Formula, Symmetry, Case, Functional, Result
K4OI2, I4/mmm, "(100) biaxial strain, ε = +2%", DFT (PBE), volume per atom 37.5 Å³/atom
thortveitite-type indium disilicate, -, -, mBJ, effective mass of electrons 0.45 m0